HSEsol run on Rh8Sn in I4/mmm, (001) surface, 7.7 Å film finished: work function = 5.2 eV
MS-PBEl run on Ca2Mg3La in P4/mmm, (110) surface, 11.0 Å film finished: density of electronic states g(E) within roughly 0.2 eV on either side of the Fermi level = 0.990 states/eV per atom
r2SCAN meta-GGA run on Co3Si3Ge in Cm finished: ΔEf = -0.2 eV per atom
GGA-PBEsol run on LaAu3In4 in P4/mmm finished: density of electronic states g(E) within roughly 0.4 eV on either side of the Fermi level = 0.428 states/eV per atom